crystal, space group, case, method, remark, result, experiment
orthorhombic CoWP, Pnma, at 6 gigapascals, DFT (LDA), -, DOS near EF (about ±0.4 eV) 0.596 states/eV per atom, -
monoclinic Nb3AsP2, Cm, "ordering with Cm symmetry, 25% of pairs unlike", DFT-PBEsol, -, DOS near EF (about ±0.4 eV) 0.276 states/eV per atom; energy difference ΔE with respect to the Cm arrangement having 42% dissimilar-atom pairs -4.100 meV/atom, -
orthorhombic PtNi3Ge4, Pmc2_1, -, DFT-PBEsol, -, DOS near EF (about ±0.4 eV) 0.293 states/eV per atom, -
Pt6Si5, P21/m, -1% uniaxial strain along [010], SCAN, -, DOS near EF (about ±0.4 eV) 0.149 states/eV per atom, -
tetragonal OsFe2Pt, P4/mmm, -, DFT-r2SCAN, -, DOS near EF (about ±0.4 eV) 0.650 states/eV per atom; highest spin moment of any atom 3.002 μB, -
tetragonal LaMnZn2, P4/mmm, (100)-layered antiferromagnetic order, PW91, -, DOS near EF (about ±0.4 eV) 0.863 states/eV per atom; highest spin moment of any atom 3.374 μB, -
tetragonal PbSiGe2, P-4m2, "ordered, space group P222", DFT-PBE, doubtful, DOS near EF (about ±0.4 eV) 0.138 states/eV per atom, -
MoP, P63/mmc, at 10 GPa, DFT-PBE, -, DOS near EF (about ±0.4 eV) 0.416 states/eV per atom, -
cubic In2Os2O7, Fd-3m, -, DFT-PBEsol, -, DOS near EF (about ±0.4 eV) 0.704 states/eV per atom; spin polarization near the Fermi level -11.32 %; highest spin moment of any atom 0.625 μB, -
trigonal Hf4ZrTa5Si6, P3, -, DFT-PBEsol, -, DOS near EF (about ±0.4 eV) 0.675 states/eV per atom, -
trigonal YTiZr2, P3m1, -0.5% (0001) biaxial strain, DFT-PBE, -, DOS near EF (about ±0.4 eV) 1.315 states/eV per atom; E_strain 0.458 meV/atom; mean in-plane normal stress in the tension-positive convention -0.655 GPa, -
Hf5Nb3C8, P4/mmm, -, DFT-PBEsol, -, DOS near EF (about ±0.4 eV) 0.247 states/eV per atom, -
cubic V3Al2N, P4_132, keeping the V3Ga2N lattice, DFT-PBEsol, -, DOS near EF (about ±0.4 eV) 0.586 states/eV per atom, -
hexagonal Li8IrO6, P6_3cm, -, DFT-r2SCAN, "doubtful: the k-mesh, or the interpolation on it, may be too coarse", DOS near EF (about ±0.4 eV) 0.035 states/eV per atom, -
hexagonal TaCr5N6, P-6m2, -, DFT-PBEsol, -, DOS near EF (about ±0.4 eV) 0.654 states/eV per atom, -
FeCoNi2, Pmmm, -, DFT-PBEsol, not the ground state, DOS near EF (about ±0.4 eV) 1.575 states/eV per atom; highest spin moment of any atom 2.411 μB, -
orthorhombic Pb3HfNb2O9, Cmmm, -2% (001) biaxial strain, DFT-PBEsol, -, DOS near EF (about ±0.4 eV) 0.302 states/eV per atom; E_strain 14.53 meV/atom; mean in-plane normal stress in the tension-positive convention -8.815 GPa, -
monoclinic InCuO, C2/c, -, DFT-PBEsol, "doubtful: the average over energy may be far from the value at the Fermi level itself, and can even change the other way", DOS near EF (about ±0.4 eV) 0.223 states/eV per atom, -
trigonal W2MoNbSe8, P3m1, at 4 gigapascals, PBE+D3(BJ), -, DOS near EF (about ±0.4 eV) 0.215 states/eV per atom, -
monoclinic ordered Hf0.5Ti0.5VO4, Pm, -, DFT-r2SCAN, -, DOS near EF (about ±0.4 eV) 0.128 states/eV per atom; spin polarization near the Fermi level 99.00 %; highest spin moment of any atom 1.070 μB, -
MnTe, Fm-3m, spins ferromagnetic, PW91, -, DOS near EF (about ±0.4 eV) 0.769 states/eV per atom; spin polarization near the Fermi level -38.03 %; highest spin moment of any atom 3.912 μB, "MnTe (NiAs type, P63/mmc): ordered moment = 5 μB (for Mn)"
Ta4Co6RhCu, Cm, -, DFT-r2SCAN, -, DOS near EF (about ±0.4 eV) 1.070 states/eV per atom; spin polarization near the Fermi level -9.32 %; highest spin moment of any atom 1.643 μB, -
orthorhombic ordered W0.5Mo0.5Si2, Cmme, -1% (010) biaxial strain, optB88-vdW, -, DOS near EF (about ±0.4 eV) 0.133 states/eV per atom; E_strain 4.157 meV/atom; mean in-plane normal stress in the tension-positive convention -4.828 GPa, -
hexagonal Ti2Mo2C3Si, P6_3/mmc, -, DFT-PBE, -, DOS near EF (about ±0.4 eV) 0.454 states/eV per atom, -
monoclinic Co3PdSiGe, Pm, -, DFT-r2SCAN, -, DOS near EF (about ±0.4 eV) 0.567 states/eV per atom; spin polarization near the Fermi level -38.84 %; highest spin moment of any atom 1.324 μB, -
monoclinic Mo6C5, C2/m, +2% strain applied along the [100] axis, vdW-DF-cx, -, DOS near EF (about ±0.4 eV) 0.588 states/eV per atom, -
hexagonal W4Mo3N7, P-6m2, -2.4% (11-20) biaxial strain, DFT-PBE, -, DOS near EF (about ±0.4 eV) 0.533 states/eV per atom, -
trigonal In2Al4PAs5, P3m1, "[1-100], [11-20] shear strain component = +1.8%", DFT-PBEsol, -, DOS near EF (about ±0.4 eV) 0.303 states/eV per atom; E_strain 0.433 meV/atom; shear component of the stress tensor 0.442 GPa, -
monoclinic ZrTa2N3, C2/m, at 5 gigapascals, optB88-vdW, -, DOS near EF (about ±0.4 eV) 0.382 states/eV per atom, -
orthorhombic Cu2NiO4, Imma, -0.5% (001) biaxial strain, DFT-PBE, -, DOS near EF (about ±0.4 eV) 0.678 states/eV per atom; E_strain 0.194 meV/atom; mean in-plane normal stress in the tension-positive convention -0.752 GPa, -
Nb2Co2CuAg, Pmma, -, WC, -, DOS near EF (about ±0.4 eV) 1.288 states/eV per atom; spin polarization near the Fermi level -2.92 %; highest spin moment of any atom 0.534 μB, -
trigonal Ti3Mo3C4Si2, P3m1, +0.8% (0001) biaxial strain, DFT-PBEsol, -, DOS near EF (about ±0.4 eV) 0.494 states/eV per atom; E_strain 1.272 meV/atom; mean in-plane normal stress in the tension-positive convention 2.650 GPa, -